At the rev-vdW-DF2//r2SCAN+rVV10 level, the reaction Zr(tfac)3* + F* + Htfac(g) → Zr(tfac)4* + HF(g) (tfac = trifluoroacetylacetonate) at the added Zr atom (originally bonded to 6 F) on β-ZrF4(100) with one ZrF4 adunit (1.54 nm² cell) (remark: not checked against measurements; a state may be metastable; crowded by its periodic images) shows a reaction energy of the ligand's uptake of 0.92 eV.
According to r2SCAN with semicore states, an O atom (bonded to 4 Zn at 1.96 to 2.03 Å) in amorphous GaZnO_x (Ga/Zn = 1/2) (defect-free, quenched sample 7) (remark: such values missed their lab check; a learned potential made the glass) has a quadrupole coupling C_Q of ¹⁷O of 5.21 MHz.